Calculated properties

According to DFT (r2SCAN), the neutral point defect V_{S} in BaPr2ZnS5 [I4/mcm] (S-rich chemical potentials) has a formation energy of 3.02 eV.

According to DFT (r2SCAN), a neutral Tb vacancy in Tb3Pt4Si4 [Immm] (Tb-rich) has a formation energy of 4.05 eV.

At the DFT (r2SCAN) level, the neutral point defect V_{Cu} in Cu2HgGeTe2S2 [Fmm2] (Cu-rich chemical potentials) shows a formation energy of 0.27 eV.

According to DFT (r2SCAN), a neutral Zn vacancy in Y2ZnS4 [Pnma] (Zn-rich) has a formation energy of 4.29 eV.

At the hybrid DFT (HSE06) level, the neutral point defect V_{Se} in Mg3CdSe4 [P-43m] (Se-rich chemical potentials) shows a formation energy of 3.82 eV.

According to DFT (r2SCAN), a neutral Bi vacancy in BiMoO4 [Pnna] (Bi-rich) has a formation energy of 0.20 eV.

At the r²SCAN+rVV10 level, the neutral point defect V_{Bi} in Sr2BiFeSe5 [Pnma] (Bi-rich chemical potentials) shows a formation energy of 2.15 eV.

At the DFT (r2SCAN) level, the neutral point defect V_{S} in CaGa2S4 (calcium thiogallate) [Cccm] (S-rich chemical potentials) shows a formation energy of 2.89 eV.

At the DFT (r2SCAN) level, the neutral point defect V_{Y} in Y5Si4 [P21/c] (Y-rich chemical potentials) shows a formation energy of 2.02 eV.

According to DFT (r2SCAN), a neutral O vacancy in LuPa2O6 [Immm] (O-rich) has a formation energy of 6.31 eV.

At the DFT (r2SCAN) level, a neutral Cu vacancy in Cu2GeTe3 [Imm2] (Cu-rich) shows a formation energy of 0.28 eV.

According to r²SCAN+U, the neutral point defect V_{O} in KNa2BaFeTi3Si4O18 [P1] (O-rich chemical potentials) has a formation energy of 2.77 eV.

According to DFT (r2SCAN), a neutral Au vacancy in GdAuGa2 [Cmcm] (Au-rich) has a formation energy of 1.85 eV.

At the r²SCAN+U level, the neutral point defect V_{Mo} in Gd2Mo3O12 (gadolinium molybdate) [C2/c] (Mo-rich chemical potentials) shows a formation energy of 10.31 eV.

According to r²SCAN+rVV10, the neutral point defect V_{Se} in Hg5Ga2Se8 [I-4m2] (Se-rich chemical potentials) has a formation energy of 1.60 eV.

According to r²SCAN+U, the neutral point defect V_{O} in CaTi2O4-type magnesium chromite (O-rich chemical potentials) has a formation energy of 5.39 eV.

According to r²SCAN+rVV10, the neutral point defect V_{Se} in Li2SnSe3 [Cc] (Se-rich chemical potentials) has a formation energy of 1.35 eV.

According to DFT (r2SCAN), the neutral point defect V_{Zn} in Ca2Au9Zn3 [C222] (Zn-rich chemical potentials) has a formation energy of 1.18 eV.

At the DFT (r2SCAN) level, the neutral point defect V_{Cu} in bytízite (Cu3SbSe3) (Cu-rich chemical potentials) shows a formation energy of -0.29 eV.

At the DFT (r2SCAN) level, the neutral point defect V_{Ni} in CaNi2Ge [P63/mmc] (Ni-rich chemical potentials) shows a formation energy of 0.53 eV.

According to hybrid DFT (HSE06), the neutral point defect V_{O} in delafossite LuAgO2 (O-rich chemical potentials) has a formation energy of 4.37 eV.

At the DFT (r2SCAN) level, the neutral point defect V_{Fe} in Fe6Ga2Al [C2/m] (Fe-rich chemical potentials) shows a formation energy of 1.33 eV.

According to DFT (r2SCAN), the neutral point defect V_{N} in InAlN2 [Pna21] (N-rich chemical potentials) has a formation energy of 3.05 eV.

At the r²SCAN+rVV10 level, the neutral point defect V_{Sc} in ScSb3Te6 [R-3m] (Sc-rich chemical potentials) shows a formation energy of 4.57 eV.

At the r²SCAN+rVV10 level, the neutral point defect V_{Te} in HgCd4Te5 [R3m] (Te-rich chemical potentials) shows a formation energy of 1.65 eV.

At the DFT (r2SCAN) level, the neutral point defect v_{Al} in V2AlN [P63/mmc] (Al-rich chemical potentials) shows a formation energy of 2.70 eV.

At the DFT (r2SCAN) level, the neutral point defect V_{Zn} in Zn2Sn2As3N [C2] (Zn-rich chemical potentials) shows a formation energy of 2.32 eV.

At the DFT (r2SCAN) level, a neutral S vacancy in K3SbS3 [P213] (S-rich) shows a formation energy of 2.46 eV.

At the DFT (r2SCAN) level, the neutral point defect V_{Mg} in Mg2HgTe3 [Cmc21] (Mg-rich chemical potentials) shows a formation energy of 3.82 eV.

At the DFT (r2SCAN) level, the neutral point defect V_{Zn} in CaIr4Zn8 [I4/mmm] (Zn-rich chemical potentials) shows a formation energy of 1.16 eV.

At the DFT (r2SCAN) level, the neutral point defect V_{Se} in ZrAsSe [Immm] (Se-rich chemical potentials) shows a formation energy of 2.68 eV.

At the r²SCAN+U level, the neutral point defect v_{O} in Li9V21O40 [I-4] (O-rich chemical potentials) shows a formation energy of 4.75 eV.